Calculated properties

compound & symmetry & case & method & formation energy [eV per atom] & experiment \\
\hline
SrAu$_2$ & Imma, #74 & - & r2SCAN meta-GGA & -0.79 & - \\
half-Heusler MnCoSb & - & nonmagnetic calculation & r2SCAN meta-GGA & 0.55 & - \\
AgBi$_5$S$_8$ & F$\bar{4}$3m, #216 & - & HSE06 hybrid DFT & -0.30 & - \\
V$_4$Si$_2$C & Pbam, #55 & - & r2SCAN meta-GGA & -0.58 & - \\
Ba$_2$CaRh & Immm, #71 & - & r2SCAN meta-GGA & -0.24 & - \\
Ba$_3$WN$_3$ & P6$_3$/m, #176 & nonmagnetic calculation & r2SCAN meta-GGA & -0.94 & - \\
B1 ZnSe & - & - & r2SCAN meta-GGA & -0.53 & ZnSe (F-43m): formation enthalpy = -163.2 kJ/mol (298 K) \\
CdCr$_2$Te$_4$ & Fd$\bar{3}$m, #227 & - & r2SCAN meta-GGA & -0.49 & - \\